With DFT (PBEsol), we obtain for tetragonal WPt6Ni in P4/mmm, #123 an average DOS within approximately ±0.4 eV of the Fermi level of 1.083 states/eV per atom, a near-E_F spin polarization of -14.21 % and a max. atomic spin moment m_s of 0.406 μB. With HISS, we obtain for a (0 1 0)-oriented surface of orthorhombic Hf2TiMoN2 in Amm2, #38 (7.5 Å thick film) an average DOS within approximately ±0.2 eV of the Fermi level of 0.346 states/eV per atom. Calculations on a substitutional antimony impurity at the silicon site (Sb_Si) in tetragonal NpPd2Si2 in I4/mmm, #139 (1 of 10 replaced) with DFT-LDA (remark: not the ground state; doubtful: it includes the strain energy of another functional's geometry) yield a ΔE_sub of 0.95 eV. Calculations on a substitutional antimony impurity at the tellurium site (Sb_Te) (next to 5 Ge and 1 Sn) in monoclinic Sn3Ge3S2Te4 in Cm, #8 (6.25% Sb substitution) with DFT (PBEsol) yield a unit-cell edge length a of 21.80 Å, a b lattice parameter of 4.261 Å, a c of 7.251 Å, an average of the 6 shortest interatomic distances from the doping site of 2.923 Å and a relative change in mean atomic volume of 0.423 %.